DFT results

r2SCAN+rVV10 gives Sr₃TeSe₂ [Immm, orthorhombic] a bulk elastic modulus of 43 GPa.
DFT-HSE06 predicts that GdCu₈Cd₃GaGe₃Te₄Se₁₂ [Pm, monoclinic] has a calculated E_gap of 1.06 eV.
r2SCAN+U gives VSbO₅ [Pnma, orthorhombic] a bulk elastic modulus of 65 GPa.
RPBE predicts that the Rh₃Te₈(101̄1) surface [R3̄, rhombohedral] (slab: large) has an adsorption energy of atomic hydrogen at the GGA-RPBE level of -0.17 eV, a CH₃ adsorption energy (RPBE) of 0.78 eV and a RPBE adsorption energy of H relative to that of CH₃ of -0.95 eV.